Computed values

According to PET-OMAD-S (machine-learned potential), Al$_{2}$CuPtTi$_{2}$ in #187 has a B$_{0}$ of 145 GPa.
According to GGA-PBEsol, a (11-20)-oriented slab of AlAuTi (roughly 9 Å in thickness, outermost Al sites occupied by In) has a mean nearest-neighbour distance of 2.663 Å, a vertical distance between the top and bottom atoms of 7.548 Å and a nearest-neighbour distance from a substitution site to the rest of the slab of 2.773 Å.